aqueous equilibrium [ZrCl(OH)(H2O)6]²⁺ + Cl⁻ + H⁺ ⇌ [ZrCl2(H2O)6]²⁺ + H2O
functional: r2SCAN-D4/SMD//B3LYP-D4 with no outer waters and a literature proton hydration energy
remark: not checked against measurements, and ωB97M-V/SMD's mean absolute error on binding constants is 8.1 log units
base-10 logarithm of the equilibrium constant at 25 °C: 1.7

(111)-oriented bixbyite Y2O3 with a clean surface, reaction Y* + AlCl3(g) → [1 Al in Y's place]* + YCl3(g) at a top Y atom (originally bonded to 5 O), 1.94 nm² surface cell
functional: ωB97M-V//r2SCAN+rVV10
remark: not checked against measurements
calculated reaction energy of the conversion reaction: 0.61 eV

bare W(110), reacted Si2Cl6 (split into ClSi (on W), Cl2Si (on W) and 3 × Cl (on W)), coverage 0.88 per nm²
functional: r2SCAN on r2SCAN+rVV10 geometries
remark: other products may be lower
Φ (with adsorbate): 4.96 eV

free pair of neutral sodium and krypton atoms, zero of energy at infinitely separated atoms, lowest electronic state obtained
functional: scalar-relativistic ωB97M-V
remark: not checked against measurements
interaction potential at an internuclear distance of 3 Å: 0.169 eV
interaction potential at an internuclear distance of 3.25 Å: 0.108 eV
interaction potential at an internuclear distance of 3.5 Å: 0.072 eV

GaN (P63mc) with S on 2.08% of the N sites (9.2×10²⁰ cm⁻³), periodic array of neutral dopants, at the undoped r2SCAN lattice, no spin-orbit coupling
functional: TASK on r2SCAN geometries
remark: not checked against measurements
electron–dopant coupling strength (RMS matrix element × cell volume, Δk = 0.61 Å⁻¹, 1.21 eV from the CB edge): 44 eV Å³

bare Co(0001) versus amorphous SiO2 with 4.1 OH per nm², initial uptake of HfCl4 after the inhibitor bis(dimethylamino)dimethylsilane (100 Pa; a full layer wherever it stays), precursor at 10 Pa
functional: transition-state theory on r2SCAN+rVV10 (no better than guessing on published processes)
remark: this method missed its lab check on sticking probabilities; first steps on ideal surfaces, not a film's selectivity; one patch of a glass that a learned potential made; the slab has a lower form; this approach missed its lab check on selectivity; uptake on Co(0001) may be too high; uptake on SiO2 is rough
log10 of the uptake selectivity for Co(0001) over SiO2 (ratio of rates) at 150 °C: 0.0
log10 of the uptake selectivity for Co(0001) over SiO2 (ratio of rates) at 250 °C: 0.2
log10 of the uptake selectivity for Co(0001) over SiO2 (ratio of rates) at 350 °C: 0.7

amorphous phase of In-Ga-Zn-O with 1:3:6 cation stoichiometry, O atom (bonded to 2 In and 1 Zn; 2.92 Å from the defect) at an O vacancy holding one H (charge +1; as H on metal; the missing O was bonded to 2 In, 1 Ga and 1 Zn; nearest metals In at 1.8 Å, Zn at 2.2 Å, Ga at 2.2 Å, In at 2.5 Å and Zn at 3.4 Å)
functional: DFT (r2SCAN)
remark: not checked against measurements; a learned potential made the glass; includes a lasting rearrangement of the glass; without the cell's charged background, about 0.2 eV higher per unit of positive charge; with the core hole its sign may differ
initial-state O 1s core-level binding energy shift relative to the O average in the defect-free film: -0.57 eV
initial-state ΔBE(O 1s) vs. the same atom without the defect: -0.23 eV

bare Au(111), ordered monolayer of the alkyne C10H18 (R-C≡CH → RCC* + ½ H2, R = octyl), 5.49 molecules per nm², 2 per cell
functional: optB88-vdW on rev-vdW-DF2 geometries
remark: this kind of calculation missed its lab check; such changes were mostly too negative; noisy by about 0.05 eV; without the herringbone reconstruction
work function shift ΔΦ on coating: -2.22 eV

gas-phase reaction Hf(CH3O)3Cp + cyclo[NHSiH2NHSiH2] → Hf(cyclo[NSiH2NHSiH2])(CH3O)3 + CpH, second reactant: a molecular model of a silazane ring of two Si; surface modeled: silicon nitride
functional: PBE0-D3(BJ)//ωB97X-D3(BJ)
remark: not checked against measurements; a structure keeps a stray imaginary mode
heat of reaction ΔH at 298 K: 48.8 kJ/mol

one In atom on free-standing monolayer 1H-MoS2 with a 21.8° tilt boundary of pentagons and heptagons, with S-S bonds, where it lands
functional: r2SCAN+rVV10
remark: this method missed its lab check
perpendicular distance from the mid-plane of the sheet: 3.76 angstrom

B4 zinc oxide, zinc vacancy complexed with hydrogen at an interstitial site, charge +1, spin 1, about Cs symmetry, nucleus: O with 4 Zn at 1.95 to 1.99 Å, 3.04 Å from the atom with the most spin, mean of 2 alike
functional: hybrid DFT (HSE06)
¹⁷O A_iso: -1.80 MHz
electron–nuclear dipolar coupling constant T for ¹⁷O (A∥ = A_iso + 2T): -3.01 MHz
¹⁷O CQ: -0.68 MHz
asymmetry parameter of the electric-field-gradient (EFG) tensor: 0.29
∫(ρ↑ − ρ↓) dV over the atom's Voronoi cell: 0.032 electrons
atomic s spin population ρs (PAW sphere): 0.001 electrons

underdense amorphous InGaZnO4 of density 5.24 g/cm³, O atom (bonded to 1 In and 2 Zn; to 2 In and 2 Zn without the defect; 3.13 Å from the defect) at an O vacancy holding two H (charge 0; as two H on metals; the missing O was bonded to 1 In, 1 Ga and 1 Zn; nearest metals Ga at 1.7 Å, Zn at 1.8 Å, In at 2.7 Å, Zn at 2.8 Å and In at 3.5 Å)
functional: HSE06 on r2SCAN geometries
remark: such values missed their lab check; a learned potential made the glass
¹⁷O C_Q: 4.07 MHz

gas-phase reaction Si(CH3)3(NHSi(CH3)3) + cyclo[NHSiH2NHSiH2] → Si(CH3)3(cyclo[NSiH2NHSiH2]) + Si(CH3)3(NH2), second reactant: a molecular model of a silazane ring of two Si; surface modeled: silicon nitride
functional: PW6B95-D3(BJ)//ωB97X-D3(BJ)
remark: not checked against measurements; a structure keeps a stray imaginary mode
heat of reaction ΔH at 298 K: -11.8 kJ/mol

amorphous Si3N4 surface with 4.3 NH2 nm⁻² and 4.3 NH nm⁻², reaction [C2H2N3]* + HfCl4 → Cl* + [C2H2N3]HfCl3 at a full inhibitor layer of 1,2,4-triazole (bound by triazole + NH2* → C2H2N3* + NH3; 3.4 per nm²), in-plane cell area 1.16 nm², pressure of the gas 10 Pa
functional: transition-state theory on ωB97M-V//r2SCAN+rVV10
remark: not checked against measurements; its edge-sharing tetrahedra may be unusually reactive; one patch of a glass that a learned potential made; the slab has a lower form; with estimated vibrations
decadic logarithm of the rate coefficient in s⁻¹ for reaction out of the adsorbed state at 250 °C: -10.1

(100)-(2×1) Si0.5Ge0.5 with one H on each dimer atom, etch step (*Ge)2(*SiH)GeH + HCl(g) → (*Ge)2(*SiH)GeCl + H2(g) (HCl replacing H), 1.22 nm² surface cell
functional: RPBE//r2SCAN+rVV10
remark: not checked against measurements; one random arrangement of the alloy
adsorption energy before reaction (negative if bound): 0.14 eV
reaction energy from the separated reactants to the separated products: -0.56 eV
final-state energy before desorption, relative to the separated reactants: -0.54 eV
ΔE_des of the gaseous product: -0.02 eV

bare TiN(100), N atom (bonded to 2 C and Zr, and to Ti of the surface; N-C 1.46 to 1.47 Å, N-Zr 2.33 Å, N-surface Ti 2.26 Å; one of 2 alike) of intact adsorbed ZrCp(NMe2)3, coverage 0.86 per nm²
functional: r2SCAN ΔSCF on r2SCAN+rVV10 geometries
remark: not checked against measurements
initial-state part of the N 1s shift (relative to N bonded to 2 C and Zr in gaseous ZrCp(NMe2)3, after adding the adsorbate-free surface's work function): 0.76 eV

formation of [NbO(C4H4O6)(OH)2]⁻ from aqueous [Nb(C4H4O6)(OH)3(H2O)] with release of H2O and H⁺, ligand, in any protonation state: L-tartrate
functional: r2SCAN-D4/SMD//B3LYP-D4 with no outer waters and a literature proton hydration energy
remark: the same calculation in ωB97M-V/SMD missed its lab check; the method's mean absolute error on like measurements is 4.0 log units
acid dissociation exponent at 25 °C: 2.5

Ir [Fm-3m], free-standing 1.09 nm thick (110) film, 8 atomic layers, with 9.5 H atoms/nm² adsorbed in an ordered layer on the top face, 300 K, current along [1-10], by projection on atomic spheres
functional: DFT (r2SCAN)
G_ads/G_total (ballistic, adsorbed H): 0.2 %
relative contribution of atomic layer 1 from the top to the ballistic conductance: 15.8 %
relative contribution of atomic layer 2 from the top to the ballistic conductance: 14.6 %
relative contribution of atomic layer 3 from the top to the ballistic conductance: 9.9 %
relative contribution of atomic layer 4 from the top to the ballistic conductance: 9.9 %
relative contribution of atomic layer 5 from the top to the ballistic conductance: 10.6 %

PdSi [Pnma], Pd vacancy
functional: PBEsol + transition-state theory with r2SCAN vibrations
remark: the same calculation in r2SCAN missed its lab check on diffusion in compounds
log10(D_defect,b / cm² s⁻¹) at 300 °C: -15.6

reaction GeI3(g) → GeI2(g) + I(g)
functional: CCSD(T)//ωB97X-D3(BJ)
remark: not checked against measurements
bond dissociation energy D_0: 0.99 eV

gas-phase ion-pair formation e⁻ + Htfac → CH3C(O)CHCCF3⁺ (as loosely held pieces) + OH⁻ + e⁻, parent molecule: trifluoroacetylacetone (enol)
functional: PBE0-D3(BJ)//ωB97X-D3(BJ)
remark: not checked against measurements
thermochemical reaction threshold ΔE(0 K): 11.48 eV

bare (001)-oriented monoclinic HfO2 surface, ordered monolayer of the phosphonic acid C4H11O3P (R-PO(OH)2 → RPO3H* + H*, R = butyl, H* on a surface anion), coverage 3.79 molecules nm⁻², 1 per surface cell
functional: BEEF-vdW on rev-vdW-DF2 geometries
remark: not checked against measurements; includes a rearrangement of the surface
grafting energy per molecule from the vapour onto the ungrafted surface (favourable when negative): -2.76 eV

alpha-aluminum oxide [R-3c], germanium atom occupying an aluminum lattice site, charge 0, spin 1/2, about C3 symmetry, nucleus: O with 3 Al at 1.85 to 1.97 Å and 1 Ge at 2.12 Å, 2.12 Å from the atom with the most spin, mean of 3 alike
functional: r2SCAN on HSE06 geometries
remark: this charge is never the stable one
¹⁷O CQ: 2.25 MHz
∫(ρ↑ − ρ↓) dV over the atom's Voronoi cell: 0.060 electrons

interstitial O in amorphous Ga-Zn oxide (Ga:Zn = 5:1), at a site where it rests at charge 0 as a peroxide ion, with O bonded to Ga at 1.94 Å, Ga at 2.27 Å, and O bonded to Ga at 1.92 Å, Zn at 2.25 Å, Ga at 2.32 Å
functional: DD-PBE0
remark: a learned potential made the glass; not checked against measurements, and a related check on crystals missed; one site in one model
(0/2-) charge transition level below the CBM: 2.44 eV
(0/2-) charge transition level above the VBM: 2.24 eV

amorphous In-Ga-Zn oxide (In:Ga:Zn = 1:1:2), Zn atom (bonded to 4 O; 3.83 Å from the defect) at an O vacancy holding one H (charge -1; as H on metal; the missing O was bonded to 2 In and 2 Zn; nearest metals Zn at 1.6 Å, In at 1.9 Å, Zn at 2.3 Å, In at 2.8 Å and Zn at 3.5 Å)
functional: LAK on r2SCAN geometries
remark: such values missed their lab check; a learned potential made the glass; metals trap two of the electrons, and in HSE06 such forms are almost never as stable as charge +1
C_Q(⁶⁷Zn): -13.2 MHz

native cobalt oxide, modelled as wurtzite CoO(0001) with 5.7 bridging OH/nm², reaction MoCl5 → MoCl4* + Cl*, 1.40 nm² supercell
functional: rev-vdW-DF2//r2SCAN+rVV10
remark: r2SCAN+rVV10 missed its lab check on barriers; a higher saddle may lie on the way; a lower path may exist; includes a rearrangement of the surface; other bonds change too; this method nearly closes the oxide's gap
Ea from the adsorbed state: 0.34 eV

H interstitial in amorphous In-Ga-Zn-O (In:Ga:Zn = 1:2:1), averaged over O sites with 2 Ga + 1 Zn neighbours
functional: DFT (r2SCAN)
remark: a learned potential made the glass; not checked against measurements
site energy relative to the O-site mean in charge state +1: 0.07 eV

an isolated pair of neutral Ar and Cs atoms, lowest electronic state found, head-on collision, by centre-of-mass energy
functional: scalar-relativistic Hartree-Fock
remark: not checked against measurements
minimum approach distance at an energy of 1000 eV: 0.603 angstrom
minimum approach distance at an energy of 3000 eV: 0.4084 angstrom

hcp Cd [P63/mmc], r2SCAN structure
functional: DFT (PBEsol)
vF (Fermi-surface average): 15.4 ×10⁵ m/s

wet-etch step in which aqueous HF2⁻ breaks the Si-O bond of SiH2(OSiH3)-OSiH3 (a cluster representing HSQ), associative attack at 1 molar etchant, with 3 more water molecules included explicitly
functional: ωB97M-V/SMD//B3LYP-D4
remark: this method missed its lab check; the change with temperature is unreliable
Gibbs free energy of activation ΔG‡ at 80 °C for the greatest climb from the reactants or any previously reached minimum: 53.6 kJ/mol
log10 of the pseudo-first-order Eyring rate constant per bond in s⁻¹ at 80 °C and 1 mol/L etchant: 4.9

α-cristobalite SiO2(101) with 4.9 Si-CH3 per nm², Al atom (bonded to 2 C and Cl, and to O of the surface) of intact adsorbed AlMe2Cl, coverage 0.61 per nm²
functional: HSE06 ΔSCF on r2SCAN+rVV10 geometries
remark: its lab check passed, but had no case like this; its calibration, in a metal, may not carry over
aluminum 2p3/2 ionisation energy referred to the adsorbate-free surface's vacuum level after calibration against a single measured line: 78.39 eV

substitutional N at the O site in a-InGaZnO with In:Ga:Zn = 4:1:1, where the host O had one 2.07 Å bond to Ga and three bonds to In of 2.18, 2.19 and 2.20 Å
functional: HSE06 (relaxed in HSE06)
remark: a learned potential made the glass; not checked against measurements, and a related check on crystals missed; one site in one model
energy of reaction of ½N2 with the oxygen vacancy of charge +2 to give a filled site of charge -1 (Fermi level at the bottom of the conduction band, negative if energetically favourable): 1.93 eV